r²SCAN+rVV10 run on OH-terminated α-cristobalite SiO2(101), 4.9 single SiOH/nm², reaction O-H* + SiH2(NEt2)2 → O-SiH2(NEt2)* + HNEt2 (first ligand exchange), 1.63 nm² surface cell finished: Si-O bond length of the newly formed bond in the product = 1.66 Å
ωB97M-V//ωB97X-D3(BJ) run on dissociation of gaseous BBrI⁺ into BI and Br⁺ (remark: not checked against measurements) finished: dissociation energy D_0 = 7.66 eV
r²SCAN-D4/SMD//B3LYP-D4 run on the aqueous cleavage of the Si-H bond of SiH(SiH3)2-H (a cluster model of silicon) by F⁻, 4 further explicit waters, etchant at 1 mol/L, associative path (remark: this method missed its lab check) finished: Gibbs free energy of activation ΔG‡ at 25 °C for the greatest climb from the reactants or any previously reached minimum = 95.8 kJ/mol, log10 of the per-bond transition state theory rate in s⁻¹ at 25 °C in 1 M etchant = -4.0
rev-vdW-DF2 run on surface reaction CHC(ads) + O(ads) → C2(ads) + OH(ads) on Ni(111) (remark: this method missed its lab check) finished: activation barrier with respect to the separately adsorbed reactants = 1.60 eV